Simulation summary

According to DFT-r2SCAN, monoclinic Ta₄CrCo₇ (C2) (middle one of the dopant pairs) (remark: doubtful: the cells may be in different spin or electronic states, so their differences needn't come from the stated change) has a density of electronic states g(E) within roughly 0.4 eV on either side of the Fermi level of 1.219 states/eV per atom.
At the DFT-r2SCAN level, W replacing Ta (site 4 of 5) in trigonal Ta₅NbC₃ (P3m1) (site fraction 1/20) shows a density of electronic states g(E) within roughly 0.4 eV on either side of the Fermi level of 0.281 states/eV per atom.
At the DFT-r2SCAN level, hexagonal Ag₃Sn(0001) surface (P6₃/mmc) (9.5 Å thin film) shows a mean distance to the closest neighbouring atom of 2.930 Å, a slab thickness d between the centres of the outermost atoms of 7.307 Å and a minimum interatomic distance of 2.913 Å.
At the DFT-HSE06 level, the (100) surface of TaNiP (Pnma) (9.1 Å film) shows a calculated E_gap of 0.00 eV.
At the r2SCAN+D3(BJ) level, a free-standing 2D crystal of monoclinic TeSe₂ (C2) (3 monolayers) shows an energy of cleavage of 0.39 J m⁻².
At the DFT-PBEsol level, Ag replacing Mo (8-fold site) in rhombohedral Nb₃WMo₂Co₇ (R3m) (site fraction 1/8) (remark: doubtful) shows a net spin magnetization integrated over the cell of 2.245 Bohr magnetons.
At the DFT-HSE06 level, tetragonal Ti₄Nb₃(110) surface (I4/mmm) (11.5 Å thin film) shows a WF of 4.59 eV.
According to HSE12, the (100) surface of CsGeTaS5 (P-1) (13.2 Å film) has a calculated E_gap of 2.51 eV. In the lab, bulk CsGeTaS5 (triclinic) shows a band gap of 1.99 eV.